a-InGaZnO4 model prepared by cooling at 270 K/ps, In atom (with a share of the trapped electrons; neighbours O at 2.06, 2.42 and 2.43 Å; nearest metal Zn at 3.14 Å; 2.84 Å from the defect) at interstitial H (charge -1; as a hydroxyl; nearest metals In at 2.6 Å, In at 2.7 Å, Ga at 2.8 Å, In at 2.8 Å and In at 3.0 Å) by DFT (r2SCAN) (remark: a learned potential made the glass; metals trap two of the electrons, and in HSE06 such forms are almost never as stable as charge +1; includes a lasting rearrangement of the glass) → Δn_s in the atomic sphere relative to the same atom without the defect 0.29
a-HfO2 slab with 6.7 surface OH per nm², full inhibitor layer of ethanethiol (bound by EtSH + OH* → C2H5S* + H2O), supercell area 1.19 nm², surface density 3.3 molecules per nm² by rev-vdW-DF2//r2SCAN+rVV10 (remark: r2SCAN+rVV10 missed its lab check on layers' densities and losses; one patch of a glass that a learned potential made) → mean per-molecule reaction energy (ΔE) 0.04 eV, energy change on re-adsorption of the most loosely bound inhibitor molecule 0.19 eV
polar o-phase (Pca21) Hf0.5Zr0.5O2 (100) film with 8 layers of metal ions and vacuum on both sides, polar c axis, layer-by-layer Hf/Zr ordering, 2 adsorbed H2O per face per 26 Å² surface unit cell by r2SCAN on r2SCAN+rVV10 geometries (remark: the same calculation in r2SCAN+rVV10 missed its lab check) → surface energy (mean of both faces, relative to the crystal and free H2O at 0 K) -0.12 J m⁻², adsorption energy per H2O relative to the bare film (negative if favorable) -1.373 eV
H-terminated Si(100)-(2×1), one H per dimer atom, etch step (*Si)2(*SiH)Si(OH) + HF(g) → (*Si)2SiF(OH) + *SiH2 (HF breaking the Si-Si dimer bond), simulation cell with a 1.18 nm² cross-section parallel to the surface by transition-state theory on rev-vdW-DF2//r2SCAN+rVV10 (remark: r2SCAN+rVV10 missed its lab check on barriers) → log10 of the rate per empty site in s⁻¹ for gas-phase reactant at 1 Torr crossing the barrier at 25 °C -12.9, log10 of the rate per empty site in s⁻¹ for gas-phase reactant at 1 Torr crossing the barrier at 250 °C -6.1, log10 of the rate per empty site in s⁻¹ for gas-phase reactant at 1 Torr crossing the barrier at 600 °C -2.4, log10 k (k in s⁻¹) at 25 °C, starting from the adsorbed state -10.6, log10 k (k in s⁻¹) at 250 °C, starting from the adsorbed state -0.7, log10 k (k in s⁻¹) at 600 °C, starting from the adsorbed state 4.7
RhAl [Pm-3m], C trapped at a vacancy of Rh by r2SCAN+rVV10 on rescaled r2SCAN geometries (remark: not checked against measurements) → common logarithm of the vacancy content per matrix atom that puts half of the C in C–vacancy complexes at 100 °C -19.2, common logarithm of the vacancy content per matrix atom that puts half of the C in C–vacancy complexes at 400 °C -11.0, common logarithm of the vacancy content per matrix atom that puts half of the C in C–vacancy complexes at 800 °C -7.2
clean (0001) surface of ruthenium, reaction [C4H9S]* + AlMe3 → Me* + [C4H9S]AlMe2 (AlMe3 = trimethylaluminium) at a full inhibitor layer of butanethiol (bound by BuSH → C4H9S* + ½ H2; 5.7 per nm²), cell footprint 1.57 nm² by optB88-vdW//r2SCAN+rVV10 (remark: not checked against measurements; from a constrained structure, not a true saddle; the top may be a constrained point on the way into the layer) → ΔE_TS (vs. separated reactants) 1.57 eV
α-quartz silicon(IV) oxide, Cu substitutional on Si (CuSi), charge -2, spin 1/2, about C2 symmetry, nucleus: O with 2 Si at 1.59 to 1.64 Å, 4.37 Å from the atom with the most spin, mean of 2 alike by r2SCAN on HSE06 geometries (remark: in a test radical the isotropic part was over 25% off the all-electron value) → isotropic ¹⁷O HFCC -3.30 MHz, ¹⁷O axial hyperfine parameter b with A∥ = a + 2b -0.45 MHz
NH2 adsorbed on Mo(110) precovered with 6.2 Br per nm², 1.12 nm² cell by rev-vdW-DF2 (remark: this method missed its lab check on clean surfaces) → formation energy relative to NH3(g) and H2(g) -1.09 eV, change in adsorbate binding energy from the clean surface (positive = weakened, negative = strengthened) 0.15 eV
P on the Ni site at the (011) twin boundary in MnP-type NiSi, 3.01 at/nm² of solute by LAK + Landauer transport (remark: the same calculation in r2SCAN missed its lab check on pure metals' clean boundaries; the solute changed the boundary's structure; may not be converged) → segregation-induced change in GB specific resistance 0.37 fΩ m², area-normalized resistance 2.26 fΩ m², average probability of electron reflection 55.8 %, Landauer–Büttiker conductance per unit area 0.2471 ×10¹⁵ S/m²
gas-phase reaction Hf(NMe2)3(NEtMe) → HfH(NMe2)3 + MeN=CHMe by ωB97M-V//PBE0-D3(BJ) (remark: not checked against measurements) → ΔrH(298 K) 170.8 kJ/mol, ΔG (298 K, 1 bar) 119 kJ/mol, ΔG (500 K, 1 bar) 82 kJ/mol, ΔG (700 K, 1 bar) 44 kJ/mol
indium monophosphide [F-43m], interstitial Na at the intrinsic stacking fault on (111), +1 charge state, referenced to its preferred bulk site on the energetically favored side of the polar fault by HSE06 on r2SCAN geometries (VASP) (remark: not checked against measurements; uncertain by about 0.005 eV from the potential step across the fault) → site energy at 1.7 Å from the fault center toward the cation face, next to 3 P and 3 In -0.261 eV
a-Al2O3 slab with 7.2 surface OH per nm², full inhibitor layer of trimethylamine (bound by NMe3 → NMe3*), supercell area 1.11 nm², surface density 0.9 molecules per nm² by r2SCAN+rVV10 (remark: another form might fill its gaps; one patch of a glass that a learned potential made; the slab has a lower form; this layer may not form) → fractional coverage based on van der Waals radii 0.26, maximum pinhole diameter 8.5 Å, mean height of the topmost atoms of the molecules above the surface 2.6 Å
amorphous In-Ga-Zn oxide (In:Ga:Zn = 5:1:3), O atom (bonded to 2 In, 1 Ga and 1 Zn at 1.84 to 2.21 Å), defect-free, quenched sample 1 by HSE06 on r2SCAN geometries (remark: such values missed their lab check; a learned potential made the glass) → ¹⁷O quadrupolar coupling constant C_Q -2.53 MHz
(Be, Ge)-codoped w-AlN with Be on 4.17% and Ge on 4.17% of cation sites, 0 GPa, Al44Be2Ge2N48 quasirandom supercell, single configuration by r2SCAN+rVV10 → effective coordination number of nitrogen 4.0, mean bond length of nitrogen atoms 1.884 Å
wurtzite-type GaN substituted with beryllium on 12.5% of the cation sites and compensating nitrogen vacancies on 4.17% of the nitrogen sites, cell relaxed to zero stress, single Ga42Be6N46 SQS, all units switched together via the layered hexagonal phase by DFT (LDA) (remark: the same calculation in r2SCAN+rVV10 missed its lab check; real films switch at far lower fields) → forward-switching intrinsic E_c, from the steepest gradient of the energy–polarization path 43.6 MV/cm, intrinsic E_c from the steepest slope of the path (backward) 40.2 MV/cm
β-Si3N4 [P63/m], As on Si's site, with the pure elements as reservoirs by r2SCAN with HSE06 band edges (remark: not checked against measurements) → formation energy for E_F in the middle of the band gap 5.69 eV, most stable charge state with the Fermi level at midgap 1 e
polar dissociation of an isolated AlH(PH3) molecule to Al(PH3)⁺ and H⁻ by electron impact by ωB97M-V//ωB97X-D3(BJ) (remark: not checked against measurements) → thermochemical onset at 0 K 7.48 eV
hydrolysis of the Si–C bond of Si(OSiH3)3-CH3 (a low-k organosilicate cluster model) in aqueous solution, associative mechanism, in pure water, 3 extra water molecules treated explicitly by LC-ωPBE-D3(BJ)/SMD//B3LYP-D4 (remark: this method missed its lab check; the change with temperature is unreliable) → log10 of the Eyring rate constant per bond (s⁻¹) in pure water at 80 °C -19.1, log10 of the Eyring rate constant per bond (s⁻¹) in pure water at 160 °C -15.1
the gas-phase dissociative electron attachment e⁻ + TiCp(OH) → Ti(OH) + Cp⁻ by CCSD(T)//ωB97X-D3(BJ) (remark: not checked against measurements; a ground state's spin is unsure) → thermochemical onset at 0 K 3.04 eV
Os2Al3 [I4/mmm], randomly placed Al vacancies, 6.0 defects per 100 lattice sites, i.e. 10% of the Al sublattice, static lattice, directionally averaged by PBEsol + Kubo-Greenwood (remark: not checked against measurements; spin-orbit coupling, which is left out, would probably raise it) → ρ_res 108 micro-ohm cm, residual electrical resistivity normalized by defect concentration 18 μΩ cm per % of sites
a 4-layer stack of BN in Ab Bc Cb Ac stacking, sites lettered from the bottom, anions in capitals by DFT (LDA) (remark: not checked against measurements) → VBM energy with the top-side vacuum level set to zero -6.136 eV, CBM vs. vacuum (top surface) -2.151 eV
c-[CH(O)CH2CH2CHCHCH2CH2CH]* + O* → c-[CCH(O)CH2CH2CHCHCH2CH2]* + OH* on Ir(111) by harmonic transition-state theory on optB88-vdW//rev-vdW-DF2 (remark: the same calculation in rev-vdW-DF2 missed its lab check on barriers) → log10(k_f/s⁻¹) at 200 °C, per site at unit coverages 2.9, log10(k_f/s⁻¹) at 300 °C, per site at unit coverages 4.7, log10(k_f/s⁻¹) at 400 °C, per site at unit coverages 6.1, lg(k_rev/s⁻¹) at 300 °C, site-normalised, unit coverages 3.2
copper [Fm-3m], cleavage through a sheet of Hf on Cu sites in the (111) plane, 4.52 Hf atoms/nm² (1 per 4 primitive surface cells), charge-neutral supercell, cleaved between atomic layers 2.06 Å apart by RPBE on rescaled r2SCAN geometries (remark: not checked against measurements) → change in the work of rigid separation from the pure host value, per hafnium atom -0.03 eV, critical stress σ_c for rigid cleavage, estimated at the r²SCAN peak-stress opening 16.9 GPa, relative change in peak traction compared with the pure crystal, estimated at the r2SCAN peak opening -2.5 %